* α-quartz SiO2 (P3221), Ge on Si's site next to Zr on Si's site, net spin 0 μB at charge 0 and 1 μB at charge -1: DD-r2SCAN (remark: the same atoms are lower as another defect; the pair isn't bound at some charges; one vibration describes it poorly; such values missed their lab check) Huang-Rhys parameter for charge state 0, from the relaxed geometry of charge state -1 160, effective phonon energy at charge 0, 0/-1 configuration coordinate 20 meV, effective phonon energy at charge -1, 0/-1 configuration coordinate 24 meV, free-to-bound emission linewidth at 0 K (hole capture in charge state -1) 0.67 eV